compound, space group, case, functional, remark, result, measured
CsAlH4, "F-43m, cubic", -, r2SCAN meta-GGA, -, E_f -0.27 eV atom⁻¹, CsAlH4 (phase not stated): formation enthalpy -165 kJ/mol (298 K)
Cd3HgSn4S4, "Cm, monoclinic", -, GGA-PBEsol, -, volume per atom 24.2 Å³/atom, -
RbNaTeI6, "P312, trigonal", -, HSE06 hybrid DFT, -, electron band mass 1.37 mₑ, -
Ir3Ge, "I4/mcm, tetragonal", -, HSE06 hybrid DFT, -, elastic stiffness constant C33 538.9 GPa; elastic stiffness constant C44 127.5 GPa; highest Γ-point phonon frequency of the simulation cell 294.9 cm^-1; ν (Hill average) 0.313; polycrystalline longitudinal sound velocity 5.142 km s⁻¹; polycrystalline transverse sound velocity 2.682 km s⁻¹, -
SrCo2Ge2, I4/mmm, -, PBEsol+DMFT, -, largest lasting magnetic moment of any d shell in the paramagnetic regime 0.141 μB; largest unscreened (instantaneous) d-shell local moment 1.398 μB; mass enhancement m*/m 1.285, -
GaP, "Cmc21, orthorhombic", -, r2SCAN meta-GGA, -, Debye temperature from elastic constants 454.3 K, "GaP (sphalerite, F-43m): Debye temperature 446 K"
Ag2In, "Cm, monoclinic", -, r2SCAN+D4, -, "near-Fermi-level density of states (DOS, window half-width ≈ 0.2 eV) 0.290 states/eV per atom", -
BaAu2, "P6/mmm, hexagonal", -, GGA-PBEsol, -, E_f -0.68 eV atom⁻¹, -
ZnInAlS4, I-4, +1.5% biaxial strain in the (100) plane, HSE06 hybrid DFT, -, calculated E_gap 3.21 eV, -
Cd2AgZn, "P4mm, tetragonal", -, HSE06 hybrid DFT, -, calculated E_gap 0.00 eV, -
Hf3ZrC4, "Pm-3m, cubic", -, PET-OMAD-S (machine-learned potential), -, volume per atom 12.4 Å³/atom, -
Cd3Zn2Se2Te3, "R3m, rhombohedral", -, GGA-PBEsol, -, bulk modulus B0 49 GPa, -
CaP4, "P21/c, monoclinic", -, PET-MAD-S 1.6 (machine-learned potential), -, volume per atom 23.2 Å³/atom, -
chalcopyrite CuBSe2, "I-42d, tetragonal", -, HSE06 hybrid DFT, without LO-TO splitting, highest phonon wavenumber at q = 0 (without LO–TO splitting) 610 cm^-1, -
Ga2Te3, "I41md, tetragonal", "biaxial ε∥ = +0.75%, (001) plane", HISS, -, calculated E_gap 1.95 eV, unstrained Ga2Te3 (F-43m): band gap 1.1 eV (298 K)
NiWP2, "P63/mmc, hexagonal", -, SOGGA, -, E_f -0.59 eV atom⁻¹, -
In2AlP3, "P-3m1, trigonal", "biaxial ε∥ = -2%, (0001) plane", r2SCAN+rVV10, -, volume per atom 18.6 Å³/atom, -
ZrNb4VN6, "R3, rhombohedral", -, r2SCAN meta-GGA, -, phonon-induced electrical resistivity parallel to the basal plane at 300 K 64.39 μΩ-cm; phonon contribution to the c-axis resistivity at 300 K 34.56 μΩ-cm; λep 0.343; 300 K electron mean free path 4.727 nm, -
Cu4P, I4/m, -, RPA@r2SCAN, doubtful: it includes the strain energy of another functional's geometry, E_f 0.03 eV atom⁻¹, -
YScPdPt, "Amm2, orthorhombic", -, PET-OMat-S (machine-learned potential), -, Voigt–Reuss–Hill shear modulus 30.01 GPa; E_Hill 81.74 GPa; ν (Hill average) 0.362; polycrystalline longitudinal sound velocity 3.990 km s⁻¹; polycrystalline transverse sound velocity 1.855 km s⁻¹; Debye temperature from elastic constants 226.4 K, -
MgO, "Fm-3m, cubic", -, LC-ωPBE, -, calculated Eg^dir 12.32 eV, band gap 7.7 eV (rock salt)
K2YRuO6, "Fm-3m, cubic", -, PBEsol+DMFT, -, largest lasting magnetic moment of any d shell in the paramagnetic regime 0.465 μB; largest unscreened (instantaneous) d-shell local moment 1.754 μB; mass enhancement m*/m 1.232, -
YMn2Ga2, "I4/mmm, tetragonal", -, r2SCAN meta-GGA, not the ground state; without LO-TO splitting, highest phonon wavenumber at q = 0 (without LO–TO splitting) 226 cm^-1, -
RbLiH2Cl4, "I422, tetragonal", -, GGA-PBEsol, -, electron band mass 0.48 mₑ, -